Computed values

crystal	symmetry	method	modulus of rigidity [GPa]	modulus of elasticity [GPa]
MgZn4Be3Te8	P-4	DFT (r2SCAN)	27	70